First-principles data

Q: What does r2SCAN+rVV10 give for NaSbTe2 [R-3m, No. 166]?
A: The volume per atom is 31.0 Å^3/atom.

Task: estimate the r2SCAN+U result for CaFeVSb2P6O24 [R3, No. 146].
Answer: density ρ 3.58 g/cm³